Simulation summary

DD-PBE0 on HSE06 geometries gives Mg on Si's site next to interstitial O in 4H-SiC (P63mc) (4H polytype, charge +1, spin 1/2, on the quasi-cubic site of Si, about C1 symmetry, nucleus: Si with 4 C at 1.86 to 1.88 Å, 1.86 Å from the atom with the most spin, the lower in isotropic coupling's size of 2 such) a net unpaired spin inside the atomic Voronoi polyhedron of 0.004 electrons.

r²SCAN+rVV10 with HSE06 band edges gives a Ba atom occupying a Bi lattice site (Ba(Bi)) in rhombohedral bismuth triselenide (R-3m, No. 166) (each chemical potential set to the energy per atom of the pure element) (remark: not checked against measurements) a defect formation enthalpy with the Fermi energy at midgap of -3.03 eV and a defect charge state q (EF at midgap) of -1 e.

LAK on r²SCAN geometries predicts that a Zn atom (neighbours O at 1.92, 1.94 and 2.01 Å; H at 1.70 Å; nearest metal Zn at 2.70 Å; 1.7 Å from the defect) at an O vacancy holding one H (charge +1; as H on metal; the missing O was bonded to 2 In and 2 Zn; nearest metals Zn at 1.9 Å, Zn at 2.2 Å, In at 2.4 Å, In at 2.4 Å and Zn at 3.1 Å) in amorphous In-Zn mixed oxide with a molar In-to-Zn ratio of 1:3 (remark: such values missed their lab check; a learned potential made the glass) has a ⁶⁷Zn quadrupole coupling constant (C_Q) of -11.3 MHz and a quadrupolar asymmetry of 0.52.

LAK ΔSCF on r²SCAN geometries gives a Zn atom (neighbours O at 1.98, 1.99 and 2.00 Å; H at 1.61 Å; nearest metal Zn at 2.71 Å; 1.61 Å from the defect) at interstitial H (charge -1; as H on metal; nearest metals Zn at 1.6 Å, In at 1.9 Å, In at 3.1 Å, In at 3.3 Å and Zn at 3.5 Å) in amorphous oxide with a metal composition of In:Ga:Zn = 2:1:3 (remark: not checked against measurements; a learned potential made the glass; usually not the lowest form at this charge; without the cell's charged background, about 0.2 eV higher per unit of positive charge) a Zn 2p XPS binding energy shift vs. the mean over Zn atoms in the defect-free film of 0.09 eV.

r²SCAN+rVV10 gives the reaction PH2C(CH3)3(g) → PHC(CH3)3* + H* (dissociative adsorption; PHC(CH3)3 goes to the Ga atom and H to the Sb atom) at two bonded surface atoms (bare Ga and bare Sb) on bare GaSb(110) surface (1.58 nm² simulation cell) a change in activation energy on including ZPE, with the adsorbed state as the initial state of -0.13 eV, a zero-point vibrational contribution to the energy of the activated complex, relative to the separated reactants of -0.10 eV, a zero-point energy correction to the adsorption energy before reaction of 0.03 eV and a ZPE correction to the reaction energy, separated reactants → product of -0.05 eV.

r²SCAN+rVV10 predicts that one B atom on free-standing monolayer 1H-MoS2 with O in place of one S of the upper face (at the transition state for passing through) (remark: bonds of the sheet break open) has an out-of-plane height above the sheet mid-plane of -0.03 Å, a net atomic charge of B from Bader analysis of 0.96 e, a site-projected magnetic moment of B inside its PAW sphere of 0.02 μB, a minimum interatomic distance d_min between guest boron and the sheet's oxygen of 1.40 Å, a minimum interatomic distance d_min between guest boron and the sheet's sulfur of 1.88 Å and a minimum interatomic distance d_min between guest boron and the sheet's molybdenum of 2.00 Å.

PBEsol on HSE06 geometries predicts that a F atom occupying an O lattice site next to a Ti atom occupying a Zr lattice site (F(O)–Ti(Zr)) in monoclinic zirconium oxide (charge 0, spin 1/2, on the O site with 3 Zr at a mean 2.09 Å, about C1 symmetry, nucleus: Zr with 7 O at 2.07 to 2.26 Å, 3.41 Å from the atom with the most spin) (remark: not checked against measurements) has a ⁹¹Zr quadrupole coupling constant CQ of -20.8 MHz.

RPBE gives Co replacing Ni at the coincidence heterointerface of NiAl(110) and the Ta-terminated (0001) face of WC-prototype TaN (one impurity atom per 1.51 nm², near-coincidence match of 13:20 surface cells, in-plane rotation 16.1°, misfit accommodated by straining TaN 1.5% and -0.6%) (remark: the same calculation in r2SCAN missed its lab check; an idealized interface, with no sites tried inside the TaN; the conductor would break within itself first) a solute-induced change in the work of separation per solute atom in the Rice-Wang model, solute on the NiAl side after fracture (negative = embrittling) of 0.05 eV.

RPBE//rev-vdW-DF2 gives the reaction Mo(PhEt)2* → Mo(PhEt)* + PhEt* on Mo(321) precovered with 5.4 CO per nm² (1.67 nm² cell, PhEt: ethylbenzene) an apparent activation energy relative to the gas-phase reactant of -0.63 eV and a transition-state destabilisation relative to the clean surface, both energies referenced to the gas (positive = less stable) of 1.99 eV.

HSE06 ΔSCF on r²SCAN+rVV10 geometries gives a surface Hf atom (bonded to 6 O, and to N of the adsorbate; 1.9 Å below the adsorbate-free surface's top heavy atom) beside reacted Sn(NMe2)4 (turned into C8H25N4Sn (with H from the slab, on Hf and O)) on HfO2(-111) (monoclinic, hydroxylated, 2.3 terminal OH + 2.3 bridging OH + 2.3 H2O per nm²) (areal coverage of 0.76 per square nanometer) (remark: its lab check passed, but had no case like this; its calibration, in a metal, may not carry over; other products may be lower; less sure for a transition metal in a compound) an EB(Hf 4f7/2) (adsorbate-free surface E_vac = 0, calibrated to one experimental line) of 20.94 eV.

PW6B95-D3(BJ)//ωB97X-D3(BJ) gives an intermediate in the gas-phase ligand-exchange reaction CuI + Al(CH3)2Cl → CuCl + Al(CH3)2I (S = 0, new bonds formed and old bonds not yet broken) (remark: not checked against measurements) a 298 K enthalpy referenced to the isolated reactants of -146.1 kJ/mol.

r²SCAN ΔSCF on r²SCAN+rVV10 geometries predicts that a surface Ti atom (bonded to 8 Si, and to F of the adsorbate; 0.1 Å above the adsorbate-free surface's top heavy atom) beside reacted CF2 (split into CF (on Si and Ti) and F (on Ti)) on clean C54-TiSi2(001) (areal coverage of 0.64 per square nanometer) (remark: its lab check passed, but had no case like this; the thin slab distorts; the surface is metastable, as it has a lower form; its calibration, in a metal, may not carry over; other products may be lower) has a Ti 2p3/2 binding energy (referenced to the Fermi level, calibrated to one measured line) of 454.57 eV.